Computed values

r²SCAN predicts that BiZr2O2 (I4/mmm) has a nearest neighbours (Zr–O) of 2.19 Å and a nearest neighbours (Bi–Zr) of 3.19 Å.
r2SCAN with HSE06 band edges gives a vacancy on the selenium sublattice in Zr2N2Se (P6_3/mmc) (in the growth that favours it most) (remark: further charges may be stable) a formation energy with Fermi level at valence band top (charge +2) of -0.49 eV and a formation energy with Fermi level at valence band top (charge +1) of 0.58 eV.
HSE predicts that a nitrogen antisite on the germanium site in Ge2ON2 (Cmc2_1) has a transition level above valence band (+1/0) of 2.28 eV, a transition level below conduction band (+1/0) of 2.15 eV, a transition level above valence band (0/-1) of 2.70 eV, a transition level below conduction band (0/-1) of 1.73 eV, a transition level above valence band (-1/-2) of 3.80 eV and a transition level below conduction band (-1/-2) of 0.64 eV.
r²SCAN gives the (1 0 0) face of Ag2AlBO4 (I-4) (O termination above O) a tensile surface stress averaged over directions of 1.9 N/m.
r2SCAN+rVV10 predicts that the (1 0 0) face of LaTe2 (lanthanum ditelluride) (P4/nmm) (half a layer of LaTe2 termination above LaTe2) has a surface energy of 0.7 J/m².
r²SCAN predicts that the (10-11) surface of Sr14Al8Ge3 (R-3) (ending in half a plane of Sr over Sr) has a work function of 2.7 eV.
r²SCAN gives a neutral vacancy on the germanium sublattice in NbFeGe (Amm2) (site 2a at 0 0 0.59, Ge-rich) a formation energy of 2.0 eV.
HSE gives the complex formed by fluorine on the oxygen site and a hydrogen interstitial defect in α-quartz silicon(IV) oxide (remark: shallow levels aren't counted) a highest stable charge of 2 e and a lowest stable charge of -2 e.
HSE gives a hydrogen interstitial defect in Sr4Ta2O9 (P6_3/m) a transition level above valence band (+1/-1) of 3.92 eV and a transition level below conduction band (+1/-1) of 1.97 eV.
r2SCAN with HSE06 band edges gives interstitial Si in La2SiO5 (P21/c) (remark: further charges may be stable) a transition level above valence band (-2/-4) of 5.65 eV and a transition level below conduction band (-2/-4) of 0.59 eV.
HSE gives Ge on Al's site next to a vacancy of N in wurtzite AlN (P63mc) (remark: Ge_Al–v_N(-4) may not be converged; shallow levels aren't counted) a lowest stable charge of -4 e.
r²SCAN gives the (1 0 0) face of TiNb5Ir2 (P-4m2) (Nb termination above Nb2Ir) a work function of 3.8 eV.